{"compound": "CoZnF6", "space_group": "R-3, no. 148", "system": "(0001) facet, a half-occupied layer of Zn termination above 3 F", "method": "r²SCAN+U", "moment within spheres of topmost atoms (Co) [μB]": 0.78}
{"compound": "V5S4", "space_group": "I4/m, no. 87", "system": "(100) facet, S termination above V", "method": "r2SCAN", "moment within spheres of topmost atoms (V) [μB]": 1.97}
{"compound": "Ru2Ba3O7", "space_group": "I4/mmm, no. 139", "system": "(101) facet, a half-occupied layer of Ba termination above O, Ba and O", "method": "r2SCAN", "moment within spheres of topmost atoms (Ru) [μB]": 1.73}
{"compound": "CuTb2Ge4O12", "space_group": "P-1, no. 2", "system": "(010) facet, O termination above Ge, O and O", "method": "r2SCAN", "remark": "4f moments left out", "moment within spheres of topmost atoms (Cu) [μB]": 0.69}